DFT results

When the transition state of the gas-phase reaction HfCp2Cl2 + Si(OSiH3)3 → HfCp2Cl + SiCl(OSiH3)3 (doublet path; second reactant: a molecular model of an E′ centre, which is a threefold Si with an unpaired electron; surface modeled: silica) is calculated with ωB97X-D3(BJ), the sum of atomic spin populations over the first reactant is 0.47.